Calculated properties

LDA on rescaled PBEsol geometries gives a cubic Rh(501) slab (Fm-3m, no. 225) (unreconstructed (100) vicinal) (remark: not checked against measurements) an E<sub>vac</sub> − E<sub>F</sub> of 5.25 eV. When Rh (Fm-3m) is measured, the work function is 4.98 eV (thermionic). LDA on rescaled PBEsol geometries predicts that a CoSi<sub>2</sub>(221) slab (fluorite structure, unreconstructed, stoichiometric, vicinal to (111), terraces terminated by a complete Si-Co-Si trilayer, most stable edge termination in PBEsol at mid-range chemical potentials, lowest-coordinated atom 6-fold Co) (remark: not checked against measurements) has an E<sub>vac</sub> − E<sub>F</sub> of 5.17 eV.